amorphous Ga-Zn oxide (Ga:Zn = 1:5), O atom (bonded to 1 Ga and 2 Zn; 2.62 Å from the defect) at an O vacancy holding one H (charge +1; as H on metal; the missing O was bonded to 1 Ga and 3 Zn; nearest metals Zn at 1.9 Å, Ga at 2.0 Å, Zn at 2.0 Å, Zn at 2.4 Å and Zn at 3.1 Å) by HSE06 on r2SCAN geometries (remark: such values missed their lab check; a learned potential made the glass) → quadrupole coupling C_Q of ¹⁷O 5.40 MHz
amorphous InGaZnO_x (In/Ga/Zn molar ratio 1/4/1), O atom (bonded to 2 In and 1 Ga; 2.69 Å from the defect) at an O vacancy holding one H (charge -1; as H on metal; the missing O was bonded to 1 In and 2 Ga; nearest metals In at 1.7 Å, Ga at 1.9 Å, Ga at 1.9 Å, Ga at 3.2 Å and Ga at 3.6 Å) by DFT-r2SCAN (remark: such values missed their lab check; a learned potential made the glass; metals trap two of the electrons, and in HSE06 such forms are almost never as stable as charge +1) → quadrupole coupling C_Q of ¹⁷O 5.54 MHz, field-gradient asymmetry η 0.25
amorphous InGaZnO4 of low density (5.24 g/cm³), O atom (bonded to 2 Ga and 1 Zn; 2.90 Å from the defect) at an O vacancy (charge 0; the missing O was bonded to 2 Ga and 1 Zn; nearest metals Ga at 1.3 Å, Ga at 1.5 Å, Zn at 3.1 Å, Ga at 3.9 Å and In at 3.9 Å) by LAK on r2SCAN geometries (remark: such values missed their lab check; a learned potential made the glass) → quadrupole coupling C_Q of ¹⁷O 3.89 MHz
a-InGaO (In:Ga = 1:5), O atom (bonded to 3 Ga; 3.54 Å from the defect) at an O vacancy (charge +2; the missing O was bonded to 3 Ga; nearest metals Ga at 1.8 Å, Ga at 1.9 Å, Ga at 3.3 Å, Ga at 3.5 Å and Ga at 3.6 Å) by DFT-r2SCAN (remark: such values missed their lab check; a learned potential made the glass; includes a lasting rearrangement of the glass) → quadrupole coupling C_Q of ¹⁷O 5.01 MHz, field-gradient asymmetry η 0.17
a-InZnO (In:Zn = 1:2), O atom (bonded to 2 In and 2 Zn; to 2 In and 1 Zn without the defect; 3.53 Å from the defect) at interstitial H (charge +1; as a hydroxyl; nearest metals Zn at 2.3 Å, Zn at 2.5 Å, In at 2.7 Å, In at 2.7 Å and In at 2.7 Å) by HSE06 on r2SCAN geometries (remark: such values missed their lab check; a learned potential made the glass) → quadrupole coupling C_Q of ¹⁷O -2.71 MHz
a-InGaO (In:Ga = 1:2), O atom (bonded to 3 In and 1 Ga; 2.69 Å from the defect) at an O vacancy holding two H (charge 0; as two H on metals; the missing O was bonded to 1 In and 2 Ga; nearest metals Ga at 2.0 Å, Ga at 2.2 Å, In at 2.3 Å, Ga at 2.8 Å and Ga at 3.5 Å) by DFT-r2SCAN (remark: such values missed their lab check; a learned potential made the glass) → quadrupole coupling C_Q of ¹⁷O 2.17 MHz, field-gradient asymmetry η 0.69
a-InGaO (In:Ga = 1:1), O atom (bonded to 2 In and 1 Ga at 1.83 to 2.21 Å), pristine, quenched model 8 by DFT-r2SCAN (remark: such values missed their lab check; a learned potential made the glass) → quadrupole coupling C_Q of ¹⁷O 4.49 MHz, field-gradient asymmetry η 0.12
amorphous InGaZnO_x (In/Ga/Zn molar ratio 10/1/1), O atom (bonded to 2 In and 1 Zn; 3.24 Å from the defect) at an O vacancy holding one H (charge -1; as H on metal; the missing O was bonded to 4 In; nearest metals In at 2.0 Å, In at 2.0 Å, In at 2.5 Å, In at 2.5 Å and Zn at 3.4 Å) by HSE06 on r2SCAN geometries (remark: such values missed their lab check; a learned potential made the glass; it may ionize in a larger cell; metals trap two of the electrons, and in HSE06 such forms are almost never as stable as charge +1) → quadrupole coupling C_Q of ¹⁷O 4.41 MHz
amorphous In-Ga-Zn oxide (In:Ga:Zn = 3:2:1), O atom (bonded to 3 In and 1 Zn; 3.96 Å from the defect) at interstitial H (charge -1; as a hydroxyl; nearest metals Ga at 2.3 Å, Zn at 2.6 Å, In at 2.7 Å, Ga at 2.7 Å and Ga at 3.0 Å) by LAK on r2SCAN geometries (remark: such values missed their lab check; a learned potential made the glass; it may ionize in a larger cell; metals trap two of the electrons, and in HSE06 such forms are almost never as stable as charge +1; the sign means little, as η is near 1) → quadrupole coupling C_Q of ¹⁷O 2.35 MHz
amorphous InGaZnO_x (In/Ga/Zn molar ratio 2/3/1), O atom (bonded to 1 In and 2 Ga; 3.55 Å from the defect) at interstitial H (charge -1; as H on metal; nearest metals Ga at 1.7 Å, In at 2.2 Å, Ga at 2.8 Å, Zn at 2.9 Å and In at 3.0 Å) by HSE06 on r2SCAN geometries (remark: such values missed their lab check; a learned potential made the glass; usually not the lowest form at this charge; includes a lasting rearrangement of the glass) → quadrupole coupling C_Q of ¹⁷O 3.70 MHz
amorphous In-Ga-Zn oxide (In:Ga:Zn = 5:1:6), O atom (bonded to 2 In and 2 Zn at 2.02 to 2.23 Å), defect-free, quenched sample 5 by HSE06 on r2SCAN geometries (remark: such values missed their lab check; a learned potential made the glass) → quadrupole coupling C_Q of ¹⁷O 3.08 MHz
amorphous In-Zn oxide (In:Zn = 1:1), O atom (bonded to 4 In; 2.89 Å from the defect) at an O vacancy (charge 0; the missing O was bonded to 4 In; nearest metals In at 1.4 Å, In at 2.0 Å, In at 2.4 Å, In at 2.5 Å and Zn at 3.3 Å) by LAK on r2SCAN geometries (remark: such values missed their lab check; a learned potential made the glass) → quadrupole coupling C_Q of ¹⁷O 2.74 MHz